{"compound": "MoHf2Se3Te3", "space_group": "P3m1", "method": "HSE06 hybrid DFT", "remark": "doubtful: it includes the strain energy of another functional's geometry", "heat of formation [eV atom⁻¹]": -0.93}
{"compound": "Ti3TaC3", "space_group": "Cmcm", "method": "HSE06 hybrid DFT", "heat of formation [eV atom⁻¹]": -0.90}
{"compound": "YInPb2O7", "space_group": "Imma", "method": "HSE06 hybrid DFT", "heat of formation [eV atom⁻¹]": -1.55}
{"compound": "BaMgSbH", "space_group": "P4/nmm", "method": "SCAN+rVV10", "heat of formation [eV atom⁻¹]": -0.84}
{"compound": "NbGe7C8", "space_group": "P3m1", "method": "OFR2", "remark": "doubtful: it includes the strain energy of another functional's geometry", "heat of formation [eV atom⁻¹]": 0.31}
{"compound": "MgSc3Pt2", "space_group": "P4/mmm", "method": "optB88-vdW", "heat of formation [eV atom⁻¹]": -0.93}
{"compound": "TiGeO4", "space_group": "I-4", "method": "optPBE-vdW", "remark": "doubtful: it includes the strain energy of another functional's geometry", "heat of formation [eV atom⁻¹]": -2.42}
{"compound": "Ag4Ni4Bi", "space_group": "I4/mmm", "method": "PET-OMat-S (machine-learned potential)", "heat of formation [eV atom⁻¹]": 0.25}